Computed values

Crystal & Symmetry & Case & Method & Remark & Result \\
\hline
chalcopyrite-type BeSiP$_{2}$ & - & hydrogen interstitial & r2SCAN, against HSE06's band edges & - & donor ionization energy ΔE$_{D}$ from the conduction band edge 0.54 eV; acceptor ionization energy 1.33 eV; trap depth of the deepest defect level, relative to the nearest band edge 0.54 eV; defect formation energy of interstitial hydrogen in the +1 charge state for E$_{F}$ at the top of the valence band 0.93 eV \\
BaLa2O4 & Fd-3m & interstitial H & r2SCAN, against HSE06's band edges & - & donor ionization energy ΔE$_{D}$ from the conduction band edge 1.47 eV; acceptor ionization energy 3.36 eV; trap depth of the deepest defect level, relative to the nearest band edge 1.47 eV; defect formation energy of the +1 hydrogen interstitial at the valence band edge with respect to gaseous H$_{2}$ -1.73 eV \\
Ta2O5 & I-4 & Zr on Ta's site & r2SCAN, against HSE06's band edges & - & donor ionization energy ΔE$_{D}$ from the conduction band edge 3.34 eV; acceptor ionization energy 1.02 eV; trap depth of the deepest defect level, relative to the nearest band edge 1.02 eV \\
wurtzite MgTe & P63mc & Sb on Te's site & r2SCAN+rVV10, against HSE06's band edges & - & donor ionization energy ΔE$_{D}$ from the conduction band edge 2.77 eV; acceptor transition level of the dopant relative to the valence-band maximum 1.15 eV; trap depth of the deepest defect level, relative to the nearest band edge 1.15 eV \\
ZnGaAlGeN$_{4}$ & P2$_{1}$, No. 4 & copper dopant on an aluminum site & r2SCAN, against HSE06's band edges & - & donor ionization energy ΔE$_{D}$ from the conduction band edge 2.90 eV; acceptor ionization energy 1.39 eV; Cu defect level depth (deepest level) 1.39 eV \\
YScN$_{2}$ & R-3m, No. 166 & hydrogen interstitial & a hydrogen-like model (on r2SCAN's band mass) & a hydrogen-like estimate & donor ionization energy ΔE$_{D}$ from the conduction band edge 0.00 eV; trap depth of the deepest defect level, relative to the nearest band edge 0.00 eV \\
SrLaAlTiO6 & R3 & interstitial Au & r2SCAN, against HSE06's band edges & - & donor ionization energy ΔE$_{D}$ from the conduction band edge 1.10 eV; acceptor ionization energy 3.51 eV; trap depth of the deepest defect level, relative to the nearest band edge 2.12 eV \\
Ga2ThI6 & P21/c & Te on I's site & r2SCAN+rVV10, against HSE06's band edges & - & donor ionization energy ΔE$_{D}$ from the conduction band edge 2.19 eV; acceptor ionization energy 0.97 eV; trap depth of the deepest defect level, relative to the nearest band edge 0.97 eV \\